WTi2Si6 (C222), on the lattice of WMo2Si6 | SCAN | density of states within about 0.2 eV of the Fermi energy 0.276 states/eV per atom
trigonal lithium hafnium zirconium selenide Li3HfZr2Se6 (P-31m, No. 162) | AM05+SOC | density of states within about 0.4 eV of the Fermi energy 0.402 states/eV per atom